First-principles data

gamma-WO3, Zn_W defect (site 2 of 2), 1 in 8 by PBEsol → lattice parameter a 7.675 Å, b 7.576 Å, cell parameter along the c axis 10.87 Å, mean dopant–neighbour distance over the 6 closest atoms 1.975 Å, change in average atomic volume 1.950 %
Ni3Ge2 (R-3m, No. 166) by r2SCAN → lattice parameter a 4.937 Å, cell parameter along the c axis 18.41 Å, density 8.239 g/cm^3, mean nearest-neighbour (NN) spacing 2.392 Å, separation of the closest pair of atoms 2.374 Å
Ba4Fe3PbO12 (Im-3m, No. 229), Sr_Ba defect, 1 in 8 by r2SCAN → lattice parameter a 8.032 Å, mean dopant–neighbour distance over the 12 closest atoms 2.799 Å, change in average atomic volume -0.856 %
Sr2Cu3O5 (Cmmm, No. 65), Lu_Sr defect, 1 in 8 by r2SCAN → lattice parameter a 3.906 Å, b 19.40 Å, cell parameter along the c axis 3.404 Å, mean dopant–neighbour distance over the 8 closest atoms 2.411 Å, change in average atomic volume -1.880 %
RaBiO2I (C2/c, No. 15), F_O defect, 1 in 12 by HSE06 → lattice parameter a 6.200 Å, b 14.80 Å, cell parameter along the c axis 5.964 Å, change in average atomic volume 1.113 %
TiCu2Al (P2/m, No. 10) by r2SCAN → lattice parameter a 4.687 Å, b 2.607 Å, cell parameter along the c axis 4.943 Å
Pt2NiCu2Al7 (Cm) by PBEsol (remark: doubtful: the k-mesh, or the interpolation on it, may be too coarse) → lattice parameter a 6.996 Å, b 4.045 Å, cell parameter along the c axis 13.72 Å
NbSe2Br2 (C2/m), Te substituting for Se (site 1 of 2), 1 in 20 by r2SCAN+D3(BJ) → lattice parameter a 6.671 Å, b 11.72 Å, cell parameter along the c axis 7.158 Å, average distance from the dopant atom to the nearest neighboring atom 2.457 Å, change in average atomic volume 0.828 %
delafossite PdCoO2 (R-3m, No. 166), Si_O defect, 1 in 14 by r2SCAN → lattice parameter a 2.833 Å, cell parameter along the c axis 18.31 Å, mean dopant–neighbour distance over the 4 closest atoms 2.135 Å, change in average atomic volume 3.676 %
Mo (Im-3m, No. 229), Sc_Mo defect, 1 in 32 by r2SCAN → lattice parameter a 3.157 Å, mean dopant–neighbour distance over the 8 closest atoms 2.789 Å, change in average atomic volume 0.579 %
BaO8Cl2 (Fddd, No. 70), N_O defect (2-fold site), 1 in 32 by r2SCAN → lattice parameter a 7.290 Å, b 11.73 Å, cell parameter along the c axis 14.41 Å, average distance from the dopant atom to the nearest neighboring atom 1.495 Å, change in average atomic volume 0.490 %
MgTaCu4 (F-43m, No. 216) by r2SCAN → lattice parameter a 6.881 Å, density 9.367 g/cm^3, mean nearest-neighbour (NN) spacing 2.571 Å, average distance between Mg and its 16 nearest neighbours 2.885 Å